Simulation summary

Crystal  Symmetry  Case  Method  Remark  Result  observed
BaCoPdSb2  P4/nmm  -  r²SCAN + SOC  -  orbital moments (spins along [0 1 0.44], Co) 0.108 μB  -
LaIrPtIn5  Imm2  -  r²SCAN  -  field gradient Vzz (Ir) 4.83 ×10²¹ V/m²; field gradient's asymmetry (Ir) 0.32  -
KPt4B4  I4/m  -  r²SCAN  -  field gradient Vzz (Pt) -14.6 ×10²¹ V/m²; field gradient's asymmetry (Pt) 0.04  -
Sc5Sb3S  P6_3/mcm  -  r²SCAN  -  energy above hull 4 meV/atom  -
Ge7Si25  P1  -  r²SCAN + SOC  The undoped crystal's own electrons and holes change the coefficient by 10 μV/K or more up to 10¹⁹ per cm³ at 900 K, and the second set's often at heavier doping and lower temperature too. Those values hang on the gap, and on giving electrons and holes the same relaxation time. r2SCAN usually makes a gap too narrow. HSE06 gives these bands a gap of 1.04 eV  undoped carriers of each sign (300 K) 2.1e+13 per cm³  -
Mn6AlSi  P4/mmm  -  r²SCAN + SOC  -  magnetic anisotropy constant 0.16 MJ/m³; magnetic anisotropy energy 0.017 meV per magnetic atom  -
Ba3Sc2O5F2  I4/mmm  conduction electrons  HSE06 + SOC  -  highest power factor over relaxation time (300 K) 9.4 ×10¹⁰ W/(m K² s); highest power factor over relaxation time (600 K) 25 ×10¹⁰ W/(m K² s); highest power factor over relaxation time (900 K) 42 ×10¹⁰ W/(m K² s)  -
Cs2AgCl5  I4mm  -  r²SCAN+rVV10 shifted to the HSE06 gap  -  direct absorption at 589 nm 20 per μm  -
marcasite-type OsTe2  -  As_Te center  DD-RSH-CAM  -  transition level above valence band (0/-1) 0.01 eV; transition level below conduction band (0/-1) 0.98 eV  -
Nb6FeP2  P-62m  -  r²SCAN  -  mean spins with what they induce (Fe) 0.81 μB  -
HoSe2  P4/nmm  -  r²SCAN  -  daylight through a 10 nm film 68 %  -
ZrFeGe2  P4/nmm  -  r²SCAN + SOC  -  magnetic anisotropy constant -0.54 MJ/m³; magnetic anisotropy energy -0.23 meV per magnetic atom  -
C20H10Cl2N2O2  P-1  -  r²SCAN+rVV10 shifted to the HSE06 gap  -  direct absorption at 589 nm 6.6 per μm  -
chalcopyrite AgGaS2  I-42d  single point on the r2SCAN geometry  G0W0 from PBE  -  calculated band gap 2.32 eV  band gap 2.7 eV (300 K, thermal gap)
La4IrPt2  C2/m  -  r²SCAN  -  elastic constant (C15) 2.6 GPa; elastic constant (C25) -0.2 GPa  -
Hf2CrB2  P4/mbm  -  r²SCAN + SOC  -  magnetic anisotropy constant 0.11 MJ/m³; magnetic anisotropy energy 0.045 meV per magnetic atom  -